Formula & Symmetry & Functional & Highest mode slope [cm-1/GPa] & Highest mode Gruneisen parameter & Least Gruneisen parameter of modes from 50 cm-1 & Bulk modulus [GPa] \\
\hline
BaAs2O6 & C2/c, monoclinic & r²SCAN & 5.2 & 0.37 & -0.6 & 66 \\